Simulation summary

At the CCSD(T) with measured sublimation enthalpies level, the reaction 1/2 [RuCl2(CO)3]2(g) → Ru(s) + Cl2(g) + 3 CO(g) shows a change in enthalpy on reaction, ΔH, at 298 K of 4.06 eV.